DFT results

[PBE+D3] Ga3Al2P2As3 in R3m (remark: doubtful: it includes the strain energy of another functional's geometry): E_form = -0.48 eV atom⁻¹
[HSE06] LaZnSbO, (100) slab, roughly 8 angstroms thick, using the ordered phase's crystallographic axes: valence band maximum below the vacuum level = 3.30 eV